crystal  symmetry  theory  remark  highest-frequency Γ mode without LO–TO splitting [cm^-1]
BaScIrO₆  #149  SevenNet-l3i5 (machine-learned potential)  without LO-TO splitting  667
Ag4Zn  C2/m  AM05  without LO-TO splitting  181
Y2ScRh3  P4/mmm  GGA-PBEsol  without LO-TO splitting  273
MnFe₃Ni₂  #12  MACE-MPA-0 (machine-learned potential)  without LO-TO splitting  265
Mo₃Cr₄  #139  PET-OMat-S (machine-learned potential)  without LO-TO splitting  298
CsCuSe  #63  GGA-PBEsol  without LO-TO splitting  339
Cs₃RbK₂Sb₂  #156  PET-MAD-S 1.6+D3(BJ) (machine-learned potential)  without LO-TO splitting  119
CsPo  P63/mmc  GGA-PBEsol  without LO-TO splitting  69
Hg₂Zn₃S₄Se  #119  PET-OMat-S (machine-learned potential)  without LO-TO splitting  286
Ni2AuCu  I-4m2  r²SCAN  doubtful; without LO-TO splitting  235
Mg₃Rh₂Zn₄  #12  PET-OMat-S (machine-learned potential)  without LO-TO splitting  305
BaMo₂F₈  #71  SevenNet-l3i5 (machine-learned potential)  not the ground state; without LO-TO splitting  521